formula; space group; system; method; remark; result
MoReS3Se; Pmm2; +3.6% shear, axes [001] and [100]; optB88-vdW; -; mean density of states in a window of roughly ±0.4 eV centred on EF 0.433 states/eV per atom
Mo3WSe8; Pmm2; -0.75% biaxial strain in the (010) plane; PBE+D3(BJ); -; cell volume per atom 19.5 Å³ per atom
palladous chloride (PdCl2); C2/m; lattice parameters set to CuCl2 values; rev-vdW-DF2; -; calculated band gap 0.25 eV
HfTa2TiSi4; Pmm2; -; LDA; -; cell volume per atom 15.5 Å³ per atom
indium(II) sulfide (InS); -; 2D sheet, +1.5% in-plane uniaxial strain perpendicular to the shortest lattice vector, other dimensions fixed; r2SCAN; -; electron affinity (EA) 4.62 eV
CaPbHf2O6; Pmm2; -; PBE; doubtful: it includes the strain energy of another functional's geometry; formation enthalpy -2.91 eV atom⁻¹
AuTlTe2; I-4m2; -; PBEsol+D4; -; "mean density of states in a window of roughly ±0.2 eV centred on EF 0.461 states/eV per atom; mean magnitude of the group velocity on the Fermi surface 6.952 10⁵ m/s"
Sc2Ge2O5; P-3m1; -; r²SCAN+rVV10; -; cell volume per atom 12.8 Å³ per atom
LaSn3; Pm-3m; on the lattice of LaPb3; PBE+D3; doubtful; mean magnitude of the group velocity on the Fermi surface 6.031 10⁵ m/s
InScO3; P63/mmc; -; PBE; without LO-TO splitting; top zone-centre optical mode 615 cm⁻¹
SnAsGe2; Pmm2; pressure: 8 GPa; LDA; -; mean magnitude of the group velocity on the Fermi surface 10.05 10⁵ m/s
ScGaN2; R-3m; -; PBE; -; cell volume per atom 10.6 Å³ per atom